Computed values

Formula & Symmetry & System & Theory & Remark & Result \\
\hline
WS$_2$ & - & S knock-on, 2H polytype, 3 W bonds, 150-atom cell, 0 K, lattice relaxed with r2SCAN+rVV10, recoil direction [-1 0.24 0.76 0.03], 38° from a bond, straight path passing 0.9 Å from the S atom 3.0 Å ahead, single trajectory, initial kinetic energy 20.6 eV & RPBE on r²SCAN geometries & not checked against measurements & stored energy of the relaxed damage 6.88 eV \\
BN & F$\bar{4}$3m & B knock-on, one simulation of a primary knock-on atom with 4 bonds to nitrogen, 0 K cell of 184 atoms, launched with 39.1 eV roughly 3° off [111] and 3° from head-on toward a bonded neighbor, launch line passing 0.1 Å from the nitrogen atom 1.6 Å ahead & r2SCAN & not checked against measurements & stored energy of the relaxed damage 14.63 eV \\
GaN & P6$_3$mc & Ga knock-on, wurtzite, PKA bonded to 4 N, 192-atom supercell at 0 K, recoil along [0.78 0.11 -0.89 -1], 52° from the nearest bond direction, impact parameter 1.1 Å to the Ga atom 4.4 Å ahead, single trajectory at 29.7 eV recoil energy & PBEsol on r²SCAN geometries & not checked against measurements & stored energy of the relaxed damage 10.70 eV \\
Si$_2$N$_2$O & - & Si knock-on, sinoite structure, c < b < a, PKA with 3 N and 1 O nearest neighbours, 200 atoms at 0 K, launch direction about 3° from a bond, pointing toward that neighbour, 3° from the closest bond, 97° from c, closest pass 0.1 Å to the O atom 1.6 Å ahead & r²SCAN molecular dynamics & not checked against measurements & stored energy of the relaxed damage for a recoil energy of 32.6 eV 7.38 eV; stored energy of the relaxed damage for a recoil energy of 35.7 eV 8.16 eV \\
InGaZnO4 & - & recoiling O atom, layered, Ga/Zn-ordered structure, axes b < a < c, bonded to 2 Ga and 2 Zn, 182-atom cell at 0 K, kicked about 3° off the line of one of its bonds, away from that neighbour, 62° from pointing at a bonded neighbour, 102° from the c axis, on a line that passes 1.0 Å from the O atom 4.2 Å ahead, one trajectory after a recoil of 15.7 eV & RPBE on r²SCAN geometries & not checked against measurements & stored energy of the relaxed damage 5.48 eV \\